| formula | symmetry | system | method | remark | result |
|---|---|---|---|---|---|
| tetragonal scheelite VBiO4 | - | N_O | r2SCAN with HSE06 band edges | - | transition level above valence band (+3/+2) 0.98 eV; transition level below conduction band (+3/+2) 2.31 eV |
| triclinic Ga7InO12 | P-1 | H_i | HSE | - | transition level above valence band (+1/0) 3.91 eV; transition level below conduction band (+1/0) 0.03 eV |
| rhombohedral Sr6YAlB6O18 | R-3 | V_B | r2SCAN with HSE06 band edges | - | transition level above valence band (+2/+1) 0.95 eV; transition level below conduction band (+2/+1) 5.87 eV; transition level above valence band (+1/0) 2.08 eV; transition level below conduction band (+1/0) 4.74 eV; transition level above valence band (0/-1) 2.40 eV; transition level below conduction band (0/-1) 4.42 eV |
| monoclinic TaScSr2O6 | P2_1/c | N_O, site 4e at 0.32 0.23 0.03 | DD-RSH-CAM | further charges may be stable | transition level above valence band (+3/+2) 1.78 eV; transition level below conduction band (+3/+2) 4.65 eV; transition level above valence band (+2/0) 2.61 eV; transition level below conduction band (+2/0) 3.82 eV; transition level above valence band (0/-1) 2.90 eV; transition level below conduction band (0/-1) 3.53 eV |